DFT results

bismuth at the asymmetric Σ9 (111)/(-1-15)[1-10] tilt boundary in face-centered cubic copper, A = 1.00 nm² per solute by DFT-PBEsol (remark: the same calculation in r2SCAN missed its lab check) => lowest segregation energy, referenced to a substitutional site in bulk Cu (negative values favour segregation) -1.02 eV